| compound | system | method | remark | ⁶⁷Zn quadrupole coupling constant (C_Q) [MHz] | EFG tensor asymmetry |
|---|---|---|---|---|---|
| amorphous InGaZnO4 (cooled at 270 K/ps) | Zn atom (bonded to 4 O; 3.74 Å from the defect) at an O vacancy (charge 0; the missing O was bonded to 1 In and 2 Ga; nearest metals Ga at 1.4 Å, Ga at 1.5 Å, In at 2.3 Å, In at 3.3 Å and In at 3.7 Å) | r2SCAN | such values missed their lab check; a learned potential made the glass; includes a lasting rearrangement of the glass | 32.7 | 0.50 |